PET-OMat-S (machine-learned potential) gives ZrTa2C3 (P21/m) a volume of 11.7 Å^3/atom.
PW91 gives hexagonal Ni2As (P-62m) a volume of 12.7 Å^3/atom.